DFT results

Calculations on Ca2YO3 (calcium yttrium oxide) [P-3m1] with MACE-MPA-0 (machine-learned potential) (remark: without LO-TO splitting) yield a highest phonon wavenumber at q = 0 (without LO–TO splitting) of 370 cm^-1.
With r2SCAN, we obtain for CdMnTe2 (cadmium manganese telluride) [R3m] (remark: not the ground state; without LO-TO splitting) a highest phonon wavenumber at q = 0 (without LO–TO splitting) of 180 cm^-1.
Calculations on C16H22O8 [P-1] (2 GPa) with r²SCAN+D3(BJ) (remark: without LO-TO splitting) yield a highest phonon wavenumber at q = 0 (without LO–TO splitting) of 3177 cm^-1.
With PBEsol, we obtain for the Zr-Pd-In compound Zr4Pd5In [P4/mmm] (remark: without LO-TO splitting) a highest phonon wavenumber at q = 0 (without LO–TO splitting) of 197 cm^-1.
Calculations on C34H42N6NiS4 [P-1] with rVV10 (remark: doubtful: the cell isn't fully relaxed; without LO-TO splitting) yield a highest phonon wavenumber at q = 0 (without LO–TO splitting) of 3155 cm^-1.
Calculations on the Hf-Mn-Pd compound Hf3Mn2Pd [P4/mmm] with SevenNet-0 (machine-learned potential) (remark: without LO-TO splitting) yield a highest phonon wavenumber at q = 0 (without LO–TO splitting) of 188 cm^-1.
Calculations on the Ta-Ag compound Ta4Ag [I4/m] with SevenNet-l3i5 (machine-learned potential) (remark: doubtful: it relaxed to a cell whose proportions differ from the given one's by over 8%; without LO-TO splitting) yield a highest phonon wavenumber at q = 0 (without LO–TO splitting) of 145 cm^-1.
With MACE-MPA-0 (machine-learned potential), we obtain for the Pd-Al compound Pd8Al [I4/mmm] (remark: without LO-TO splitting) a highest phonon wavenumber at q = 0 (without LO–TO splitting) of 204 cm^-1.
Calculations on RbSbF4 [C2] with SevenNet-0 (machine-learned potential) (remark: without LO-TO splitting) yield a highest phonon wavenumber at q = 0 (without LO–TO splitting) of 481 cm^-1.
With PBEsol, we obtain for MgHgSeTe [Pmm2] (remark: without LO-TO splitting) a highest phonon wavenumber at q = 0 (without LO–TO splitting) of 272 cm^-1.
Calculations on Cr2BiTe6 (chromium bismuth telluride) [P-31m] with SevenNet-l3i5 (machine-learned potential) (remark: doubtful: it relaxed to a cell whose proportions differ from the given one's by over 8%; without LO-TO splitting) yield a highest phonon wavenumber at q = 0 (without LO–TO splitting) of 205 cm^-1.
Calculations on SrCaFeH6 (strontium calcium iron hydride) [F-43m] with MACE-MPA-0 (machine-learned potential) (remark: without LO-TO splitting) yield a highest phonon wavenumber at q = 0 (without LO–TO splitting) of 1721 cm^-1.
With EAM (force field), we obtain for the Fe-Ni-Al compound Fe4NiAl5 [P4/mmm] (remark: without LO-TO splitting) a highest phonon wavenumber at q = 0 (without LO–TO splitting) of 281 cm^-1.
Calculations on CaAl2Sb (calcium aluminum antimonide) [P4/mmm] with SevenNet-l3i5 (machine-learned potential) (remark: without LO-TO splitting) yield a highest phonon wavenumber at q = 0 (without LO–TO splitting) of 225 cm^-1.
With PET-OMat-S (machine-learned potential), we obtain for the Fe-Ag-Pt compound Fe4Ag3Pt2 [Imm2] (remark: without LO-TO splitting) a highest phonon wavenumber at q = 0 (without LO–TO splitting) of 221 cm^-1.
With PBEsol, we obtain for KSrCO3F [P-6m2] (remark: without LO-TO splitting) a highest phonon wavenumber at q = 0 (without LO–TO splitting) of 1430 cm^-1.